Simulation summary

Q: What does r²SCAN give for Zn2SnSiN4 in I-4?
A: The average on-site force constant of Zn is 154 N/m, the average on-site force constant of Sn is 389 N/m, the average on-site force constant of Si is 510 N/m and the average on-site force constant of N is 310 N/m.

Task: estimate the r²SCAN result for wurtzite-stannite Ag2ZnSiS4.
Answer: 11 component of the elastic stiffness tensor in Voigt notation 96.5 GPa, 12 component of the elastic stiffness tensor in Voigt notation 48.8 GPa, 13 component of the elastic stiffness tensor in Voigt notation 36.7 GPa, 22 component of the elastic stiffness tensor in Voigt notation 99.7 GPa, 23 component of the elastic stiffness tensor in Voigt notation 58.8 GPa and 33 component of the elastic stiffness tensor in Voigt notation 122 GPa

Task: estimate the r²SCAN result for Mg2TeO5 in C2/c.
Answer: root-mean-square displacement of magnesium atoms along a at 298 K 0.072 angstrom, root mean square displacement (RMSD) of Mg along the crystallographic b axis at 298 K 0.072 angstrom, root mean square atomic displacement (Mg, ∥ c, 298 K) 0.080 angstrom, root-mean-square displacement of tellurium atoms along a at 298 K 0.057 angstrom, root mean square displacement (RMSD) of Te along the crystallographic b axis at 298 K 0.051 angstrom and root mean square atomic displacement (Te, ∥ c, 298 K) 0.054 angstrom

Q: What does r2SCAN+U give for perovskite InCrO3 (for T = 600 K)?
A: The phonon frequency below which 50% of the heat is carried for a grain size of 100 nm is 84 cm⁻¹ and the phonon frequency below which 90% of the heat is carried for a grain size of 100 nm is 419 cm⁻¹.

Q: What does HSE06 give for the Si 2p3/2 core level of β-Ca2SiO4 in P21/c?
A: The core-electron binding energy (CEBE) measured from the VB top is 98.09 eV.

Task: estimate the r²SCAN result for 4H-AlN (remark: signs depend on the cell's orientation).
Answer: optical-phonon contribution to the Pockels tensor element r33 -1.28 pm/V, optical-phonon contribution to the Pockels tensor element r13 0.61 pm/V and optical-phonon contribution to the Pockels tensor element r51 0.50 pm/V

Task: estimate the r²SCAN result for Ag2ZnSiO4 in I-4.
Answer: lattice vibrational free energy at 50 K 63 meV atom⁻¹, lattice vibrational free energy at 100 K 59 meV atom⁻¹, lattice vibrational free energy at 200 K 43 meV atom⁻¹, lattice vibrational free energy at 298 K 19 meV atom⁻¹, lattice vibrational free energy at 600 K -90 meV atom⁻¹ and lattice vibrational free energy at 1000 K -290 meV atom⁻¹

Task: estimate the r²SCAN result for YAgW2O8 in C2/m.
Answer: frequency of the most intense IR-active phonon 575 cm⁻¹, maximum IR mode intensity 2000 km/mol, sum of IR intensities 10748 km/mol and highest infrared-active longitudinal optical mode frequency 961 cm⁻¹